Within WC, SrLaAgIn (space group F-43m) is found to have a formation energy of -0.37 eV per atom.